Computed values

formula	space group	system	method	remark	result
wurtzite ZnO	P6_3mc	rhenium dopant on a zinc site (ReZn)	r²SCAN	this charge state isn't settled	Bader charge on Re for defect charge state q = +2 2.28 e
2H-WS2	P63/mmc	Re on W's site	r²SCAN+rVV10	this charge state isn't settled	Bader charge on Re for defect charge state q = +1 1.04 e; Bader charge on Re for defect charge state q = -1 0.95 e